Simulation summary

InAlS3 (R3c), uniaxial [0001] strain of -3% by DFT (PBEsol) -> strain energy per atom 6.185 meV/atom, longitudinal stress in uniaxial tension (+) or compression (−) -3.398 GPa
discandium carbide (Fd-3m) by r2SCAN meta-GGA -> D_calc 3.193 g/cm^3, avg. NN distance rNN 2.288 angstrom, unit-cell edge length a 9.466 angstrom, average Sc-site bond length (3 nearest neighbors) 2.288 angstrom